## non-crystalline Si3N4 with areal densities of 4.3 fluorine atoms/nm² and 4.3 NH groups/nm², etch step (*N)3SiF + CH3F(g) → (*N)2SiF2 + *N(CH3) (CH3F breaking the Si-N back bond), attack on the 1.80 Å bond of the Si with pre-reaction bonds to F (1.58 Å) and N (1.73, 1.77, 1.80 Å), in a cell of 1.16 nm²
r²SCAN+rVV10 results
remark: its edge-sharing tetrahedra may be unusually reactive; one patch of a glass that a learned potential made; one site of one small amorphous model; the surface is metastable, as it has a lower form
length of the new Si-F bond in the product: 1.58 Å
length of the new N-C bond in the product: 1.48 Å

## (101) face of α-cristobalite SiO2 carrying 4.9 Si-CH3 per nm², etch step (*O)3Si(CH3) + HF(g) + HF(g) → (*O)3SiF + CH4(g) + HF(g) (HF replacing CH3, with a second HF as the proton's relay), periodic slab with a lateral area of 1.63 nm²
r²SCAN+rVV10 results
length of the new Si-F bond in the product: 1.58 Å